DFT results

crystal; case; functional; remark; core-level Mo 3d5/2 binding energy (from the Fermi level, calibrated to one measured line) [eV]; core-level Mo 3d5/2 binding-energy shift (relative to the substrate's own line) [eV]
Mo(110), with half a layer of O in threefold hollows (2×1); "surface Mo atom (bonded to O and 10 Mo, and to P of the adsorbate; 1.1 Å below the adsorbate-free surface's top heavy atom) beside intact adsorbed PH3, coverage 0.89 per nm²"; PBEsol ΔSCF on r2SCAN+rVV10 geometries; its lab check passed, but had no case like this; 227.89; -0.01